Within HSE06+SOC, ZnCdSe (Zn fraction 0.6875)/CdS on CdS₀.₈₁₂₅Se₀.₁₈₇₅(001) is found to have a ΔEc (CdS relative to Zn₀.₆₈₇₅Cd₀.₃₁₂₅Se) of -0.320 eV, a ΔEv (Zn₀.₆₈₇₅Cd₀.₃₁₂₅Se relative to CdS) of 0.594 eV, a theoretical bandgap of Zn₀.₆₈₇₅Cd₀.₃₁₂₅Se of 1.80 eV and a theoretical bandgap of CdS of 2.07 eV.

In₀.₂₅Ga₀.₇₅As₀.₂₅Sb₀.₇₅/GaSb on GaSb(001) was studied in HSE06+SOC, where its ΔEc (GaSb relative to In₀.₂₅Ga₀.₇₅As₀.₂₅Sb₀.₇₅) equals 0.331 eV, its ΔEv (In₀.₂₅Ga₀.₇₅As₀.₂₅Sb₀.₇₅ relative to GaSb) equals -0.0426 eV, its theoretical bandgap of In₀.₂₅Ga₀.₇₅As₀.₂₅Sb₀.₇₅ equals 0.301 eV and its theoretical bandgap of GaSb equals 0.589 eV.

Within HSE06+SOC, InGaAs (In fraction 0.4375)/Al₀.₆₂₅Ga₀.₃₇₅As₀.₆₈₇₅Sb₀.₃₁₂₅ on In₀.₂₅Al₀.₇₅As(001) is found to have a ΔEc (Al₀.₆₂₅Ga₀.₃₇₅As₀.₆₈₇₅Sb₀.₃₁₂₅ relative to In₀.₄₃₇₅Ga₀.₅₆₂₅As) of 0.837 eV, a ΔEv (In₀.₄₃₇₅Ga₀.₅₆₂₅As relative to Al₀.₆₂₅Ga₀.₃₇₅As₀.₆₈₇₅Sb₀.₃₁₂₅) of -0.0236 eV, a theoretical bandgap of In₀.₄₃₇₅Ga₀.₅₆₂₅As of 0.743 eV and a theoretical bandgap of Al₀.₆₂₅Ga₀.₃₇₅As₀.₆₈₇₅Sb₀.₃₁₂₅ of 1.56 eV.

Within HSE06+SOC, SiGe (Ge fraction 0.96875)/SiGe (Ge fraction 0.75) on Si₀.₅Ge₀.₅(001) is found to have a ΔEc (Si₀.₂₅Ge₀.₇₅ relative to Si₀.₀₃₁₂₅Ge₀.₉₆₈₇₅) of -0.0948 eV, a ΔEv (Si₀.₀₃₁₂₅Ge₀.₉₆₈₇₅ relative to Si₀.₂₅Ge₀.₇₅) of 0.224 eV, a theoretical bandgap of Si₀.₀₃₁₂₅Ge₀.₉₆₈₇₅ of 0.719 eV and a theoretical bandgap of Si₀.₂₅Ge₀.₇₅ of 0.848 eV.

Within HSE06+SOC, Al0.125Ga0.875As0.625Sb0.375/In0.5625Ga0.4375As on InP(001) is found to have a ΔEc (In₀.₅₆₂₅Ga₀.₄₃₇₅As relative to Al₀.₁₂₅Ga₀.₈₇₅As₀.₆₂₅Sb₀.₃₇₅) of -0.490 eV, a ΔEv (Al₀.₁₂₅Ga₀.₈₇₅As₀.₆₂₅Sb₀.₃₇₅ relative to In₀.₅₆₂₅Ga₀.₄₃₇₅As) of 0.282 eV, a theoretical bandgap of Al₀.₁₂₅Ga₀.₈₇₅As₀.₆₂₅Sb₀.₃₇₅ of 0.809 eV and a theoretical bandgap of In₀.₅₆₂₅Ga₀.₄₃₇₅As of 0.601 eV.

La₀.₅Bi₀.₅ScO₃/CaSnO₃ on La₀.₅Bi₀.₅ScO₃(001) was studied in a dielectric-dependent hybrid+SOC (remark: this method failed a lab check: barrier for electrons), where its ΔEc (CaSnO₃ relative to La₀.₅Bi₀.₅ScO₃) equals -0.837 eV.

Within HSE06+SOC, GaAsSb (Sb fraction 0.9375)/InAlAs (In fraction 0.125) on Al₀.₃₇₅Ga₀.₆₂₅As₀.₅₆₂₅Sb₀.₄₃₇₅(110) is found to have a ΔEc (In₀.₁₂₅Al₀.₈₇₅As relative to GaAs₀.₀₆₂₅Sb₀.₉₃₇₅) of 0.159 eV, a ΔEv (GaAs₀.₀₆₂₅Sb₀.₉₃₇₅ relative to In₀.₁₂₅Al₀.₈₇₅As) of 1.30 eV, a theoretical bandgap of GaAs₀.₀₆₂₅Sb₀.₉₃₇₅ of 0.384 eV and a theoretical bandgap of In₀.₁₂₅Al₀.₈₇₅As of 1.84 eV.

Within HSE06+SOC, Hg0.6875Zn0.3125Te/MgSe on Zn0.86Cd0.14Te(001) is found to have a ΔEc (MgSe relative to Hg₀.₆₈₇₅Zn₀.₃₁₂₅Te) of 1.18 eV, a ΔEv (Hg₀.₆₈₇₅Zn₀.₃₁₂₅Te relative to MgSe) of 1.89 eV, a theoretical bandgap of Hg₀.₆₈₇₅Zn₀.₃₁₂₅Te of 0.244 eV and a theoretical bandgap of MgSe of 3.32 eV.

Within a dielectric-dependent hybrid+SOC, NaSbO₃/K₀.₅Na₀.₅TaO₃ on SrTiO₃(001) (remark: this method failed a lab check: barrier for electrons) is found to have a ΔEc (K₀.₅Na₀.₅TaO₃ relative to NaSbO₃) of 1.25 eV.

InGaAs (In fraction 0.75)/In₀.₂₅Al₀.₇₅As₀.₅₆₂₅Sb₀.₄₃₇₅ on In₀.₂₅Al₀.₇₅As(001) was studied in HSE06+SOC, where its ΔEc (In₀.₂₅Al₀.₇₅As₀.₅₆₂₅Sb₀.₄₃₇₅ relative to In₀.₇₅Ga₀.₂₅As) equals 0.917 eV, its ΔEv (In₀.₇₅Ga₀.₂₅As relative to In₀.₂₅Al₀.₇₅As₀.₅₆₂₅Sb₀.₄₃₇₅) equals -0.143 eV, its theoretical bandgap of In₀.₇₅Ga₀.₂₅As equals 0.468 eV and its theoretical bandgap of In₀.₂₅Al₀.₇₅As₀.₅₆₂₅Sb₀.₄₃₇₅ equals 1.24 eV.

Within HSE06+SOC, In₀.₅Al₀.₃₁₂₅Ga₀.₁₈₇₅As/GaAsSb (Sb fraction 0.6875) on InP(001) is found to have a ΔEc (GaAs₀.₃₁₂₅Sb₀.₆₈₇₅ relative to In₀.₅Al₀.₃₁₂₅Ga₀.₁₈₇₅As) of 0.304 eV, a ΔEv (In₀.₅Al₀.₃₁₂₅Ga₀.₁₈₇₅As relative to GaAs₀.₃₁₂₅Sb₀.₆₈₇₅) of -0.766 eV, a theoretical bandgap of In₀.₅Al₀.₃₁₂₅Ga₀.₁₈₇₅As of 1.11 eV and a theoretical bandgap of GaAs₀.₃₁₂₅Sb₀.₆₈₇₅ of 0.652 eV.

Within HSE06+SOC, Al₀.₁₂₅Ga₀.₈₇₅As₀.₃₇₅Sb₀.₆₂₅/Zn₀.₈₁₂₅Mg₀.₁₈₇₅Se₀.₈₁₂₅Te₀.₁₈₇₅ on ZnS₀.₂₅Te₀.₇₅(110) (remark: this method failed a lab check: barrier for electrons) is found to have a ΔEc (Zn₀.₈₁₂₅Mg₀.₁₈₇₅Se₀.₈₁₂₅Te₀.₁₈₇₅ relative to Al₀.₁₂₅Ga₀.₈₇₅As₀.₃₇₅Sb₀.₆₂₅) of -0.0960 eV.

Within HSE06+SOC, ZnSTe (Te fraction 0.75)/MgS on Zn₀.₉₃₇₅Cd₀.₀₆₂₅Se(110) is found to have a ΔEc (MgS relative to ZnS₀.₂₅Te₀.₇₅) of -0.00291 eV, a ΔEv (ZnS₀.₂₅Te₀.₇₅ relative to MgS) of 2.56 eV, a theoretical bandgap of ZnS₀.₂₅Te₀.₇₅ of 1.93 eV and a theoretical bandgap of MgS of 4.48 eV.

Within HSE06+SOC, In0.1875Ga0.8125P/ZnS0.25Se0.75 on In0.125Ga0.875P(110) (remark: this method failed a lab check: barrier for electrons) is found to have a ΔEc (ZnS₀.₂₅Se₀.₇₅ relative to In₀.₁₈₇₅Ga₀.₈₁₂₅P) of -0.118 eV.

In₀.₁₂₅Ga₀.₈₇₅As₀.₁₈₇₅Sb₀.₈₁₂₅/In₀.₂₅Al₀.₁₈₇₅Ga₀.₅₆₂₅Sb on GaSb(001) was studied in HSE06+SOC, where its ΔEc (In₀.₂₅Al₀.₁₈₇₅Ga₀.₅₆₂₅Sb relative to In₀.₁₂₅Ga₀.₈₇₅As₀.₁₈₇₅Sb₀.₈₁₂₅) equals 0.405 eV, its ΔEv (In₀.₁₂₅Ga₀.₈₇₅As₀.₁₈₇₅Sb₀.₈₁₂₅ relative to In₀.₂₅Al₀.₁₈₇₅Ga₀.₅₆₂₅Sb) equals -0.0737 eV, its theoretical bandgap of In₀.₁₂₅Ga₀.₈₇₅As₀.₁₈₇₅Sb₀.₈₁₂₅ equals 0.355 eV and its theoretical bandgap of In₀.₂₅Al₀.₁₈₇₅Ga₀.₅₆₂₅Sb equals 0.686 eV.

Within HSE06+SOC, CdSe/Zn0.3125Cd0.25Mg0.4375Se on InP(001) is found to have a ΔEc (Zn₀.₃₁₂₅Cd₀.₂₅Mg₀.₄₃₇₅Se relative to CdSe) of 0.738 eV, a ΔEv (CdSe relative to Zn₀.₃₁₂₅Cd₀.₂₅Mg₀.₄₃₇₅Se) of 0.437 eV, a theoretical bandgap of CdSe of 1.30 eV and a theoretical bandgap of Zn₀.₃₁₂₅Cd₀.₂₅Mg₀.₄₃₇₅Se of 2.48 eV.